r2SCANh predicts that Ac1 Na1 Pb2 S4 (I-4m2) has a calculated band gap E$_g$ of 1.9 eV. PBEsol gives Fe$_4$NiAl$_5$ (P4/mmm) a bulk modulus B of 187 GPa. PBEsol+DMFT gives the point defect Se$_\text{S}$ (5-fold site) in MnSbS$_2$Cl (Pnma) (on 1 of 16 sublattice sites) (remark: not the ground state) a max. long-lived d moment (PM state) of 4.825 μB and a maximum short-time (τ = 0) d-shell moment of 4.843 μB. optB86b-vdW predicts that a (110) film of WCu4Al3 (about 8 Å thick, with Pt for the outermost Al) has a density of states N(E) averaged over approximately E$_F$ ± 0.2 eV of 0.481 states/eV per atom. r2SCAN gives Ca$_2$Ag (I4/mmm) a density of states N(E) averaged over approximately E$_F$ ± 0.4 eV of 0.796 states/eV per atom. HSE06 predicts that the neutral point defect As$_\text{Ga}$ (site 1 of 3) in InGa$_3$Al$_4$As$_8$ (Pm) (32-atom host supercell, chemical potentials taken from the elemental phases) (remark: doubtful: it includes the strain energy of another functional's geometry) has an E$_{form}$ of 2.3 eV. r2SCAN-L predicts that a (10-11) slab of Fr$_2$BiF$_6$ (P-3m1) (d$_{slab}$ = 7.6 Å) (remark: doubtful: the average over energy may be far from the value at the Fermi level itself, and can even change the other way) has a density of states N(E) averaged over approximately E$_F$ ± 0.2 eV of 0.576 states/eV per atom. r2SCAN+rVV10 gives a (101) slab of Cr$_2$CoB$_2$ (P4/mbm) (d$_{slab}$ = 6.5 Å) (remark: doubtful: it includes the strain energy of another functional's geometry) a surface energy γ of 3.7 J/m^2. HSE06 gives a (100) slab of Pt$_2$CuZn (I4/mmm) (d$_{slab}$ = 7.9 Å) (remark: doubtful: it includes the strain energy of another functional's geometry) a surface energy γ of 1.8 J/m^2. r2SCAN gives a (110) slab of Gd$_2$AgZn (P4/mmm) (d$_{slab}$ = 5.1 Å) a magnetic moment per atom of 4.1 μ_B/atom. r2SCAN+rVV10 gives Sc4CS3 (I4/mmm) a formation enthalpy of -1.9 eV per atom. r2SCAN gives the neutral point defect V$_\text{Nb}$ (site 1 of 2) in TaNb$_2$MoCo$_{12}$ (I4mm) (32-atom host supercell, chemical potentials taken from the elemental phases) (remark: doubtful: the cells may be in different spin or electronic states, so their differences needn't come from the stated change) an E$_{form}$ of 2.1 eV. r2SCAN gives the point defect Ca$_\text{Hf}$ in HfSi$_2$ (C2/c) (on 1 of 10 sublattice sites) a ΔE$_{sub}$ of 1.5 eV. PBEsol gives a (10-10) slab of GaAl$_2$N$_3$ (P31m) (d$_{slab}$ = 4.7 Å) an EA of 3.8 eV. r2SCAN predicts that a thin film exposing the (010) face of TiV$_6$Mo$_5$ (~13 Å thick ({110} of the parent cubic lattice), outermost V replaced by Mn) (remark: doubtful) has a magnetic moment per atom of 0.3 μ_B/atom. PBEsol+SOC predicts that the (10-10) surface of UHg2 (P6/mmm) (17.6 Å film) (remark: doubtful: the reference from which the result counts may be unsound) has a surface energy γ of 1.1 J/m^2. LDA predicts that Ag substituting for Pt in Sr6RhPt (P-31c) (1 in 4) has a density of states N(E) averaged over approximately E$_F$ ± 0.4 eV of 0.644 states/eV per atom. PET-OMat-S (machine-learned potential) predicts that Ti$_3$Ni$_3$Ge$_2$Si (P-62m) has a formation enthalpy of -0.7 eV per atom. MS-B86bl predicts that FeCoNi$_4$S$_8$ (I-4m2) has a density of states N(E) averaged over approximately E$_F$ ± 0.4 eV of 0.486 states/eV per atom. r2SCAN gives a (11-20) slab of AuCoS$_2$ (R-3m) (d$_{slab}$ = 10.0 Å) a surface energy γ of 0.9 J/m^2. r2SCAN+rVV10 predicts that a 2D slab of Co$_2$NiTe$_6$ (P-31m) (1L) has a calculated band gap E$_g$ of 0.0 eV. HISS gives a (110) slab of HfZr$_4$C$_4$N (I4/mmm) (d$_{slab}$ = 9.3 Å) a workfunction of 3.5 eV. r2SCAN gives the point defect Ta$_\text{Ti}$ in Ti$_6$Ir$_7$Al$_{16}$ (Fm-3m) (on 1 of 6 sublattice sites) a ΔE$_{sub}$ of 0.2 eV. r2SCAN gives a (100) slab of Ta$_2$NbGe$_2$ (P4/mbm) (d$_{slab}$ = 3.4 Å) a density of states N(E) averaged over approximately E$_F$ ± 0.2 eV of 0.941 states/eV per atom. r2SCAN gives a neutral Li vacancy in Ba2LiOsO6 (Fm-3m) (40-atom cell) an average displacement of first-nearest-neighbor atoms away from the defect site of 0.052 Å and a displacement d$_{max}$ of the most displaced host atom of 0.052 Å. r2SCAN+rVV10 predicts that a 2D slab of MnCoSe$_2$ (P-4m2) (3 ML) has a density of states N(E) averaged over approximately E$_F$ ± 0.2 eV of 0.668 states/eV per atom, a spin polarization near E$_F$ of 16.15 % and a highest spin moment of any atom of 3.735 μB. HISS predicts that a thin film exposing the (001) face of Li$_2$CuSn$_2$ (approximately 10 Å thick) has a density of states N(E) averaged over approximately E$_F$ ± 0.2 eV of 0.431 states/eV per atom. r2SCAN gives the neutral point defect V$_\text{Se}$ (next to 3 Hg and 1 Zn) in Hg$_2$ZnSe$_3$ (P3m1) (periodic cell with 24 atoms) an average displacement of first-nearest-neighbor atoms away from the defect site of -0.364 Å and a displacement d$_{max}$ of the most displaced host atom of 0.663 Å. OFR2 gives TaNb$_3$Pt$_4$Si$_4$ (Pm) (remark: doubtful: it includes the strain energy of another functional's geometry) a mixing enthalpy with respect to Pnma NbPtSi and Pnma TaPtSi of -1.333 meV per atom. PBEsol gives the point defect Cu$_\text{Zn}$ (3-fold site) in MgZn$_2$WO$_6$ (R3) (on 1 of 8 sublattice sites) (remark: doubtful: the run may have ended in a false, metastable or unconverged electronic or spin state) a ΔE$_{sub}$ of 2.5 eV. r2SCAN predicts that the point defect Zn$_\text{Cr}$ (4-fold site) in CuCr$_5$Se$_8$ (I-4m2) (on 1 of 10 sublattice sites) has a ΔE$_{sub}$ of -0.4 eV. WC gives a (110) slab of FeF$_2$ (C2/m) (d$_{slab}$ = 9.2 Å) (remark: not the ground state) a magnetic moment per atom of 1.3 μ_B/atom.